Calculated properties

formula & space group & case & theory & computed band gap [eV] \\
\hline
Sr$_{2}$AgAl & No. 11 & - & r²SCAN & 0.0 \\
ordered Pt$_{3}$Te$_{0.5}$Se$_{3.5}$ & No. 8 & - & HSE & 0.0 \\
Sr$_{3}$MoO$_{6}$ & No. 12 & -2.25% uniaxial strain parallel to [010] & B3LYP & 4.0 \\
C$_{6}$H$_{6}$O$_{4}$ & No. 4 & under 2 GPa pressure & HSE06+D3 & 4.6 \\